First-principles data

| Compound | Symmetry | Case | Theory | Remark | Result |
|---|---|---|---|---|---|
| N2S3Y4 | No. 12 | - | an optimally tuned hybrid (PBE-based, with a spin-orbit correction) | - | offset of the lowest direct gap above the band gap, calculated with the optimally tuned hybrid 0.04 eV |
| In4PS3 | No. 139 | - | r²SCAN+rVV10 | - | mean atomic volume 21.4 Å^3/atom |
| 8H hexagonal perovskite Ba2CrO6Ta | - | - | r²SCAN+U | - | bulk modulus B0 153 GPa |
| CaNiSi3 | No. 107 | - | DFT-r2SCAN | - | formation energy -0.49 eV/atom |
| In3Se2 | No. 166 | - | r²SCAN+rVV10 | - | mean atomic volume 28.6 Å^3/atom |
| zinc oxalate | No. 14 | - | DFT-r2SCAN | - | bulk modulus B0 55 GPa |
| Co6Al5Si | Cmmm | - | r²SCAN+DMFT at 600 K with a fixed double counting | with mostly assumed scattering | DMFT power factor in the paramagnetic state at 600 K 0.1 μW/(cm K²); κel (DMFT, PM phase, T = 600 K) 39.7 W/m·K |
| Fe3Ni | P63/mmc | (11-20) surface | DFT-r2SCAN | - | surface energy 2.22 J/m^2 |
| CsF6FeNi | No. 74 | - | r²SCAN+U | - | bulk modulus B0 60 GPa |
| LuMoO4 | No. 15 | - | DFT-r2SCAN | - | theoretical direct gap Eg^dir 0.36 eV |
| MoNb | No. 221 | - | DFT-r2SCAN | - | D_calc 9.40 g cm⁻³; decomposition energy (negative if stable) -2 meV atom⁻¹; cohesive energy Ec 6.16 eV/atom; D(EF) 0.55 per eV per atom |
| BaP2Rh5 | No. 71 | - | r²SCAN, at 300 K with vibrations | - | equilibrium volume at 300 K (r2SCAN + phonons) 16.57 Å^3/atom |
| BHf5N4 | No. 87 | - | DFT-r2SCAN | - | principal plasma energy ratio ħω_p,mid/ħω_p,max 0.82; solar absorption efficiency of a flat surface 35 %; visible light transmittance of a film 10 nm thick 64 %; LSPR quality factor −ε′/ε″ (λ = 633 nm) 1.27; R at 633 nm 64 %; ΔR between polarizations at 633 nm 5 points |
| La4BiSe3 | Pmmm | - | Eliashberg theory (on r²SCAN's linear response, with PBEsol's spin-orbit correction) | - | Sommerfeld coefficient γ (r2SCAN, SOC-corrected where applicable) 14.91 mJ/(mol K²); Tc (anisotropic Eliashberg, r2SCAN, any SOC correction included) 0.4 K; electron-phonon coupling parameter λel-ph 0.42; r2SCAN superconducting transition temperature from isotropic Eliashberg theory including any spin-orbit correction 0.3 K; clean-limit London penetration depth (r2SCAN, with any spin-orbit correction) 60 nm; r2SCAN superconducting coherence length in the clean limit, including any spin-orbit correction 1896 nm |
| rock-salt scandium bismuthide | - | - | r²SCAN+rVV10 | - | bulk modulus B0 66 GPa |
| C2Ti3 MXene | No. 194 | - | DFT-r2SCAN | - | transport spin polarisation Pt (negative for minority spin) 0.00 %; lowest intraband plasma frequency over all polarization directions 2.04 eV; free-carrier plasma frequency along the direction where it is highest 3.15 eV; electron mean free path–resistivity product λρ_0 23.4 10⁻¹⁶ Ω m²; (ρλ)_min (best transport axis) 19.0 10⁻¹⁶ Ω m²; worst-axis ρλ product 43.6 10⁻¹⁶ Ω m² |